1. bare Si(100) p(2×2) surface with tilted dimers, Cl atom (in Cl2MoO; bonded to Mo; Cl-Mo 2.23 Å) of reacted MoOCl4 (split into Cl2MoO (on Si) and 2 × Cl (on Si)), adsorbate coverage of 0.85 per nm²: r²SCAN on r²SCAN+rVV10 geometries (remark: other products may be lower) Bader charge on Cl in the ground state -0.48 e
2. clean (110)-oriented RuAl surface, Cl atom (bonded to Ta) of intact adsorbed TaCl5, adsorbate coverage of 1.00 per nm²: r²SCAN on r²SCAN+rVV10 geometries (remark: at best metastable, as a reacted form is lower) Bader charge on Cl in the ground state -0.54 e
3. bare amorphous InGaZnO4, Cl atom (in a molecule with no bond to the surface; bonded to 2 F) of intact adsorbed ClF3, coverage 0.86 per nm²: r²SCAN on r²SCAN+rVV10 geometries (remark: one small patch, and a learned potential made the glass; partly dissociated, with a bond stretched by over 18%; at best metastable, as a reacted form is lower) Bader charge on Cl in the ground state 1.20 e
4. uncovered (111) face of copper, Cl atom (bonded to B, and to Cu of the surface) of intact adsorbed BCl2, adsorbate coverage of 1.14 per nm²: r²SCAN on r²SCAN+rVV10 geometries Bader charge on Cl in the ground state -0.69 e, Bader charge on Cl in the core-hole state, including the charge of the hole -0.08 e, number of electrons gained by the adsorbate on core-hole formation from Bader analysis, which overestimates the charge transfer 0.66
5. clean (0001)-oriented α-Al<sub>2</sub>O<sub>3</sub> surface, Cl atom (in CH3Cl2Si; bonded to Si) of reacted SiMeCl3 (split into CH3Cl2Si (on Al and O) and Cl (on Al)), adsorbate coverage of 0.73 per nm²: r²SCAN on r²SCAN+rVV10 geometries (remark: other products may be lower) Bader charge on Cl in the ground state -0.74 e, Bader charge on Cl in the core-hole state, including the charge of the hole 0.03 e, number of electrons gained by the adsorbate on core-hole formation from Bader analysis, which overestimates the charge transfer 0.12
6. clean C54 TiSi<sub>2</sub>(001) surface, Cl atom (in Cl3Si; bonded to Si) of reacted SiCl4 (split into Cl3Si (on Si and Ti) and Cl (on Ti)), adsorbate coverage of 0.64 per nm²: r²SCAN on r²SCAN+rVV10 geometries (remark: the thin slab distorts; the surface is metastable, as it has a lower form; other products may be lower) Bader charge on Cl in the ground state -0.74 e, Bader charge on Cl in the core-hole state, including the charge of the hole -0.08 e, number of electrons gained by the adsorbate on core-hole formation from Bader analysis, which overestimates the charge transfer 0.61
7. clean m-HfO<sub>2</sub>(-111), Cl atom (in ClMoO2; bonded to Mo) of the adsorbed product of the step MoO2Cl2 → MoO2Cl* + Cl*, adsorbate coverage of 0.76 per nm²: r²SCAN on r²SCAN+rVV10 geometries (remark: the product may have lower forms) Bader charge on Cl in the ground state -0.46 e, Bader charge on Cl in the core-hole state, including the charge of the hole 0.14 e, number of electrons gained by the adsorbate on core-hole formation from Bader analysis, which overestimates the charge transfer 0.33
8. gaseous gallium monochloride (GaCl), Cl atom (bonded to Ga), isolated, in vacuum: r²SCAN on r²SCAN+rVV10 geometries Bader charge on Cl in the ground state -0.63 e, Bader charge on Cl in the core-hole state, including the charge of the hole 0.10 e